Computed values

According to r2SCAN meta-GGA, Li2MgSnTe4 (space group I-42m, No. 121) has a formation energy of -0.79 eV per atom.
At the a learned potential, at 300 K with vibrations, on a structure that the potential relaxed and DFT didn't level, ScReC2 (space group P63/mmc, No. 194) shows a volume at 300 K with vibrations by a learned potential of 10.69 Å³ per atom.